{"formula": "β-trisilicon tetranitride", "sg": "#176", "case": "point defect C_i, charge +3, spin 1/2, about Cs symmetry, nucleus: N with 1 C at 1.43 Å and 3 Si at 1.86 to 1.89 Å, 1.43 Å from the atom with the most spin, mean of 2 alike", "xc": "r²SCAN on HSE06 geometries", "quadrupole coupling eQVzz/h of ¹⁴N [MHz]": 2.37, "net spin on the atom (in its Voronoi cell) [electrons]": 0.052}
{"formula": "sinoite (disilicon dinitride oxide)", "case": "point defect Va_N, charge +2, spin 1/2, about C1 symmetry, nucleus: N with 3 Si at 1.68 to 1.75 Å, 3.21 Å from the atom with the most spin", "xc": "r²SCAN on HSE06 geometries", "remark": "this charge is never the stable one", "quadrupole coupling eQVzz/h of ¹⁴N [MHz]": -1.65, "net spin on the atom (in its Voronoi cell) [electrons]": 0.092}
{"formula": "wurtzite gallium(III) nitride", "sg": "#186", "case": "point defect Mn_Ga, charge -1, spin 5/2, about C3v symmetry, nucleus: N with 4 Ga at 1.95 to 1.96 Å, 3.23 Å from the atom with the most spin", "xc": "r²SCAN on HSE06 geometries", "quadrupole coupling eQVzz/h of ¹⁴N [MHz]": 0.05, "net spin on the atom (in its Voronoi cell) [electrons]": 0.009}